First-principles data

| Crystal | Space group | System | Method | Remark | Result |
|---|---|---|---|---|---|
| Nb2Co3Al | P4/mmm | under biaxial strain of +3% in the (110) plane | MACE-MPA-0 (machine-learned potential) | - | volume per atom 13.8 Å³ per atom |
| FeSn4 | P4/mcc | - | PET-OMat-S (machine-learned potential) | doubtful: it relaxed to a cell whose proportions differ from the given one's by over 8% | bulk modulus 54 GPa |
| Cs6O2ClBr | Cmmm | in the Rb6O2ClBr lattice | CAM-B3LYP | - | calculated lowest direct bandgap 4.922 eV |
| Fe3CoPd2Ni6 | P4mm | under biaxial strain of +1.5% in the (110) plane | PBEsol | - | density of states within about 0.4 eV of the Fermi energy 0.856 states/eV per atom; DOS spin polarization near E_F -57.35 %; max. atomic spin moment m_s 3.001 μ_B; strain energy E_s 6.864 meV per atom; mean biaxial stress (tension positive) 6.253 GPa |
| hcp Fe | - | +2% [1-100] uniaxial strain | HSEsol | - | density of states within about 0.2 eV of the Fermi energy 0.798 states/eV per atom; mean Fermi speed 5.272 10⁵ m/s; strain energy E_s 7.241 meV per atom; uniaxial stress (+ tensile, − compressive) 11.77 GPa |
| Hg3Se2Te | P31m | - | Stillinger-Weber (force field) | - | bulk modulus 48 GPa |
| NbTe2 | P-6m2 | -1% [1-100] uniaxial strain | rVV10 | - | density of states within about 0.4 eV of the Fermi energy 0.814 states/eV per atom; strain energy E_s 0.587 meV per atom; uniaxial stress (+ tensile, − compressive) -0.810 GPa |
| Cr5Si | P-3m1 | - | r2SCAN | doubtful: a missing or small moment may come from starting with too little spin, or none | enthalpy of formation 0.08 eV atom⁻¹ |